Simulation summary

Compound & Space group & Case & Functional & Remark & Result \\
\hline
clean Ru(0001) surface & - & methoxo(methyl)bis(methylcyclopentadienyl)hafnium adsorbed on a full inhibitor layer of butanethiol (bound by BuSH → C4H9S* + ½ H2; 5.7 per nm²), less one molecule per cell,, slab cell with a surface area of 1.57 nm² & transition-state theory on r²SCAN+rVV10 & not checked against measurements; with estimated vibrations & Arrhenius activation energy of molecular desorption at 250 °C 0.66 eV; log10 of the desorption prefactor of the molecularly adsorbed species in s⁻¹ at 250 °C 18.8; lg(k$_{des}$/s⁻¹), molecular desorption, T = 150 °C 10.9; lg(k$_{des}$/s⁻¹), molecular desorption, T = 250 °C 12.4 \\
amorphous Al$_2$O$_3$ with 7.2 OH/nm² & - & bis(ethylbenzene)molybdenum adsorbed on a full inhibitor layer of aniline (bound by aniline + OH* → C6H6N* + H2O; 4.5 per nm²), less one molecule per cell,, lateral cell area 1.11 nm², under 10 Pa of gas & transition-state theory on r²SCAN+rVV10 & not checked against measurements; one patch of a glass that a learned potential made; the slab has a lower form; with estimated vibrations & log10(θ) at adsorption-desorption equilibrium for the intact molecule, 250 °C, reactions ignored -6.9 \\
gas-phase reaction Ta(CH3O)5 → TaH(CH3O)4 + HCHO & - & - & r²SCAN+rVV10//PBE0-D3(BJ) & not checked against measurements & enthalpy change for the reaction at 298 K 225.9 kJ/mol \\
amorphous 2:1:1 indium-gallium-zinc oxide & - & O atom (bonded to 2 In and 1 Zn; 3.06 Å from the defect) at an O vacancy holding one H (charge -1; as H on metal; the missing O was bonded to 3 In and 1 Zn; nearest metals Ga at 1.6 Å, In at 1.7 Å, In at 2.4 Å, Zn at 3.0 Å and In at 3.6 Å) & LAK on r²SCAN geometries & such values missed their lab check; a learned potential made the glass; metals trap two of the electrons, and in HSE06 such forms are almost never as stable as charge +1 & C_Q(¹⁷O) 3.76 MHz \\
α-cristobalite SiO2(101) with 4.9 single silanols per nm² & - & Si atom (in C4H12N2Si; bonded to H and 2 N, and to O of the surface) of the adsorbed product of the step O-SiH(NMe2)2* + H → O-SiH(NMe2)(NMeCH2)* + H2 (earlier: SiH(NMe2)3 binds at O-H and loses NMe2 as HNMe2), coverage 0.61 per nm² & r²SCAN ΔSCF on r²SCAN+rVV10 geometries & not checked against measurements; the product may have lower forms & core-level Si 2p3/2 binding-energy shift (relative to Si bonded to H and 3 N in gaseous SiH(NMe2)3) 1.01 eV; initial-state part of the Si 2p3/2 shift (relative to Si bonded to H and 3 N in gaseous SiH(NMe2)3) 1.45 eV; final-state (screening) part of the Si 2p3/2 shift (relative to Si bonded to H and 3 N in gaseous SiH(NMe2)3) -0.44 eV \\
otherwise H-covered Ge(001)-(2×1) with an in-plane strain of −1.5% & - & reaction Cl* + H* → HCl(g) (recombinative desorption; both atoms leave one Ge atom) with both atoms from the first of two neighbouring top atoms that aren't dimerised (GeH-Cl and GeH-H), lateral cell area of 2.48 nm² & transition-state theory on r²SCAN+rVV10 & this method missed its lab check on barriers & log10 of the rate constant in s⁻¹ at 300 °C -2.2; log10 of the rate constant in s⁻¹ at 400 °C 0.2; log10 of the rate constant in s⁻¹ at 500 °C 1.9 \\
N occupying the oxygen site in amorphous 2:2:1 In-Ga-Zn oxide & - & E$_F$ at CBM, vs. ½N$_2$ and ½O$_2$, original O-site coordination: 1 Ga (1.79 Å) + 2 In (2.10, 2.12 Å) & DD-PBE0 & a learned potential made the glass; not checked against measurements, and a related check on crystals missed; one site in one model & defect formation energy, q = +1 6.77 eV; defect formation energy, q = -1 3.67 eV \\
the reaction TiCp(NH)Cl* → TiCpNCl* + H* on N/Ti-terminated TiN(100) & - & - & RPBE//rev-vdW-DF2 & - & E$_a$ from the adsorbed reactant 1.56 eV \\
a single Ag adatom at an A step (with a square microfacet) of Co(0001) & - & - & transition-state theory on r²SCAN+rVV10 with RPBE's prefactor & this method missed its lab check on barriers & ledge-diffusion hop rate per path along the step bottom at 25 °C 4.8e+09 s⁻¹; ledge-diffusion hop rate per path along the step bottom at 100 °C 1.6e+10 s⁻¹; ledge-diffusion hop rate per path along the step bottom at 250 °C 6.2e+10 s⁻¹ \\
NbRh & Pmma & r2SCAN structure, axes b < c < a & r²SCAN + SOC & - & average Fermi velocity 4.89 ×10⁵ m/s \\
cluster of 4 Ta atoms on the bare monoclinic HfO$_2$(-111) surface & - & minimum-energy configuration found, non-reacted with the surface & HSE06+D3(BJ)//r²SCAN+rVV10 & the same calculation in r2SCAN+rVV10 missed its lab check & per-atom atomisation energy of the adsorbed cluster into gas-phase atoms, leaving the clean slab 5.61 eV \\
aqueous-phase HF$_2$⁻-induced Zn–O cleavage of Zn(OH)(H$_2$O)$_2$–OSn(OH)$_3$ (a cluster representing an oxide of In, Ga, Zn or Sn, such as IGZO or ITO) & - & 3 additional explicit water molecules, 1 M etchant, pathway in which the metal first binds the incoming group & r²SCAN-D4/SMD//B3LYP-D4 & this method missed its lab check; the metal has fewer neighbors than in many solids, so may react far more easily than its film; the metal may hold too few waters; ωB97M-V's barriers on metals are below measured ones; forms with a further bridge, which can be much lower, were left out & ΔG‡ at 25 °C (maximum rise in G from the reactants or any prior minimum) 34.3 kJ/mol; log₁₀(k$_{TST}$/s⁻¹) per bond (25 °C, [etchant] = 1 M) 6.8 \\
the gas-phase oxidative addition Ru(C2H5)Cp(CO) + H2O → RuH(C2H5)Cp(OH)(CO) & - & - & ωB97X-D3(BJ) & a species has a lower, rearranged form & change in entropy from reactants to products at 298 K and 1 bar -148.0 J/(mol K); zero-point energy correction to the reaction enthalpy 7.7 kJ/mol \\
CHCHC(O)CHCHCCH adsorbed on Mo(110) & - & - & r²SCAN+rVV10//rev-vdW-DF2 & the same calculation in rev-vdW-DF2 missed its lab check & formation energy (gas-phase references: CH$_4$, H$_2$O, H$_2$) 5.08 eV \\
4H-SiC & No. 186 & substitutional chlorine impurity at the carbon site neighboring hydrogen at an interstitial site, 4H polytype, charge +1, spin 1/2, on the quasi-cubic site of C, about C1 symmetry, nucleus: Si with 4 C at 1.89 to 1.90 Å and 1 Si at 2.61 Å, 2.61 Å from the atom with the most spin & PBEsol on HSE06 geometries & the isotropic part lacks core polarization & Fermi-contact hyperfine coupling a for silicon-29 -32.1 MHz; ²⁹Si anisotropic HFCC A$_{aniso}$ (A∥ = A$_{iso}$ + 2A_aniso) -2.19 MHz \\
CH$_3$CHCHC on Al/Ir-terminated IrAl(110) & - & - & optB88-vdW//rev-vdW-DF2 & the same calculation in rev-vdW-DF2 missed its lab check & formation energy relative to CH$_4$(g) and H$_2$(g) 3.99 eV \\
gaseous HfH(NMe2)⁺ & - & doublet, cation of: (dimethylamido)hydridohafnium & ωB97X-D3(BJ) & - & centre-to-ligand Hf–H distance 1.812 Å; Hf–N interatomic distance 1.922 Å; angle subtended at Hf by H and N 106 ° \\
fluorinated wurtzite ZnO(10-10) with 11.9 F/nm² & - & ligand transfer F* + SiHCl(CH3)2 → Cl* + SiHF(CH3)2, which hands Cl to a top Zn atom (originally bonded to 4 F and 1 O), A = 1.34 nm² per surface cell & r²SCAN+rVV10 & the surface is metastable, as it has a lower form & ZPVE correction to the activation barrier from the adsorbed state 0.00 eV; ZPVE correction to the saddle-point energy relative to isolated reactants 0.02 eV; zero-point correction to the adsorption energy before reaction 0.02 eV; zero-point correction to ΔE$_r$, non-interacting reactants to non-interacting products 0.00 eV \\
oxidative attack of H$_2$O$_2$ on the Si–Si bond of Si(SiH$_3$)$_3$–SiH$_3$ (a cluster representing silicon) in water & - & 3 more waters included explicitly, 1 mol dm⁻³ etchant, oxidation proceeds stepwise & ωB97M-V/SMD//B3LYP-D4 & this method missed its lab check & G$_{rel}$ of the reactant complex (RC) at 25 °C, with the infinitely separated reactants set to zero 30.0 kJ/mol; Gibbs free energy of the intermediate (bond intact) relative to the separated reactants at 25 °C 104.0 kJ/mol; ΔG‡ of TS2 for Si–O formation with Si–Si cleavage, O–O cleavage and H transfer at 25 °C, measured from the separated reactants 128.5 kJ/mol; ΔG(separated reactants → product complex) at 25 °C -438.3 kJ/mol \\
interstitial H in amorphous In-Ga-Zn oxide (In:Ga:Zn = 10:1:1) & - & charge -1, with H bonded to In at 1.82 Å, In at 1.93 Å, and 2.72 Å from the nearest O & r²SCAN & a learned potential made the glass; this method's wavenumbers just missed their lab check & highest H vibrational frequency in the harmonic approximation 1608 cm^-1; Bader charge of H -0.42 e \\
HfZrO$_4$ & No. 7 & substitutional tungsten impurity at the hafnium site, spin state with total moment 3 μB for defect charge -1 and 2 μB for defect charge -2 & r²SCAN + one-dimensional multiphonon theory with HSE06 coupling & one charge is never the lowest (negative U); from an extrapolated curve; such values missed their lab check badly, and real capture can be far faster & electron capture cross-section σ$_n$ at 300 K via direct multiphonon emission, defect charge q = -1 before capture 2e-18 cm² \\
wurtzite AlN & P63mc & Cl on N's site, neutral, Cl relaxed off the site & r²SCAN & - & closest Cl···Al contact distance among Al atoms adjacent to Cl or to its site before relaxation 2.12 Å; radial force constant for the shortest Cl–Al contact (counting Al atoms neighbouring Cl or its unrelaxed site) 10.7 eV/Å²; distance r(Cl–Al) for the 2nd to 4th nearest of the Al atoms adjacent to Cl or to its site before relaxation 2.35 Å; Cl–Al bond-stretching force constant (2nd to 4th closest Al atoms among the neighbours of Cl and of its original site) 3.7 eV/Å² \\
gas-phase dissociative ionization e⁻ + ZnMe(NEtMe) → Zn(NEtMe) + CH3⁺ + 2 e⁻ & - & - & ωB97M-V//ωB97X-D3(BJ) & not checked against measurements & thermodynamic threshold energy at 0 K 13.03 eV \\
the gas-phase reaction Zr(NEtMe)(OMe)3 → Zr(OMe)3 + NEtMe & - & - & ωB97M(2)//PBE0-D3(BJ) & not checked against measurements & bond dissociation energy at 298 K (as an enthalpy) 356.6 kJ/mol \\
Cl⁻ formation from gaseous ZrCl$_3$I by electron-induced ion-pair dissociation, leaving ZrCl$_2$I⁺ & - & - & ωB97M-V//ωB97X-D3(BJ) & not checked against measurements & thermodynamic threshold energy at 0 K 9.01 eV \\
gas-phase reaction cyclo[C(CH(CH3)2)CH2CH2CH(CH3)CH2CH] → cyclo[C(C(CH2)(CH3))CH2CH2CH(CH3)CH2CH] + H2 & - & - & RPBE//PBE0-D3(BJ) & not checked against measurements & enthalpy change for the reaction at 298 K 85.9 kJ/mol \\
CuAl2 & I4/mcm & O-O pair (interstitial O), θ phase structure, 96-site supercell, 4.42 Å apart, sharing no host neighbours, each O beside 4 Al & r²SCAN & leaves out electrons at density maxima between the atoms & Bader charge on O -1.83 e \\
Si & - & substitutional boron neighboring chromium at an interstitial site, charge +1, spin 2, about Cs symmetry, nucleus: Si with 4 Si at 2.35 to 2.45 Å and 1 Cr at 2.50 Å, 2.5 Å from the atom with the most spin & r²SCAN on HSE06 geometries & - & net spin within the atom's Voronoi cell 0.107 electrons \\
*Al(CH$_3$) → *Al + *CH$_3$ on Al$_3$Sc(111), Al/Sc-terminated & - & - & RPBE//rev-vdW-DF2 & this method puts whole depositions too far uphill & reaction energy E$_{rxn}$, non-interacting separate adsorbates 0.53 eV \\
ZrSiO$_4$ & No. 141 & interstitial fluorine (F$_{\mathrm{i}}$) diffusion, path: the lowest for long-range travel along one line, charge -1 & PBEsol & a rival form or path lies close; not checked against measurements & volume of migration, defined as +∂E$_m$/∂p -0.2 Å3; rate of change of the diffusion barrier with equibiaxial tensile strain in the (001) plane 39 meV/%; (∂E$_m$/∂ε)_min over orientations, uniaxial stress along [100], tension positive -2 meV/%; highest change in migration barrier per unit tensile strain over all orientations, uniaxial stress along [100] 39 meV/% \\
baddeleyite (ZrO$_2$) & - & substitutional germanium impurity at the zirconium site neighboring a vacant oxygen site, charge state +2, at the O site coordinated by 3 Zr at 2.05–2.16 Å & r²SCAN & such values missed their lab check & O 1s initial-state CLS (binding-energy scale, perfect-crystal reference) of one atom at a distance of 1.5 Å from the defect centre 1.07 eV; O 1s initial-state CLS (binding-energy scale, perfect-crystal reference) of one atom at a distance of 1.7 Å from the defect centre 0.90 eV; O 1s initial-state CLS (binding-energy scale, perfect-crystal reference) of one atom at a distance of 2.0 Å from the defect centre 0.75 eV; O 1s initial-state CLS (binding-energy scale, perfect-crystal reference) of one atom at a distance of 2.7 Å from the defect centre -0.15 eV; O 1s initial-state CLS (binding-energy scale, perfect-crystal reference) of one atom at a distance of 2.9 Å from the defect centre 0.88 eV; O 1s binding energy shift from the defect-free crystal in the initial-state approximation, for one atom 3.1 Å from the defect centre (lower value of 2 site types at this distance) 0.23 eV \\
GaN & - & substitutional ruthenium impurity at the gallium site & G0W0 from r²SCAN + r²SCAN relaxation energies & less sure for a partly filled d or f shell; the host's gap may be too narrow; not converged with the cell's size; not checked against measurements & trap level E$_t$ − E$_v$ (2+/1+) 0.85 eV \\